## Pd2LuSi2 (space group I4/mmm), (001)-oriented surface, terminated by Si over 2 Pd
r2SCAN results
work function: 4.55 eV

## SrYPd4In2 (space group P-6m2), (0001) surface, ending in half a plane of Sr over Pd
r2SCAN results
work function: 2.29 eV

## MgSc2O (space group R-3m), (10-14)-oriented surface, terminated by Sc over MgO
r2SCAN results
work function: 3.32 eV

## SnNi2Y2 (space group Immm), (101)-oriented surface, terminated by half a plane of Y over 2 Ni
r2SCAN results
work function: 3.03 eV

## Fe4GdB (space group P6/mmm), (0001)-oriented surface, terminated by 3 Fe over GdB2
r2SCAN results
work function: 4.62 eV

## L21 AlVCo2, (100)-oriented surface, terminated by VAl over 2 Co
r2SCAN results
work function: 4.13 eV

## SnCuAg2Se4 (space group I-4), (001)-oriented surface, terminated by AgCu over 2 Se
r2SCAN+rVV10 results
work function: 5.08 eV

## Sc6CP2Se3 (space group C2/m), (001) surface, ending in half a plane of P over Sc
r2SCAN results
work function: 3.86 eV

## NdAgPb (space group P63mc), (10-12) surface, ending in Ag over Pb and 2 Nd
r2SCAN results
work function: 3.57 eV

## L21 AlMnCo2, (100)-oriented surface, terminated by MnAl over 2 Co
r2SCAN results
work function: 3.73 eV

## RhNbSi (space group Pnma), (100)-oriented surface, terminated by half a plane of Nb over Rh
r2SCAN results
work function: 3.96 eV

## YRhSi (space group Pnma), (100) surface, ending in 2 Y over Rh
r2SCAN results
work function: 3.15 eV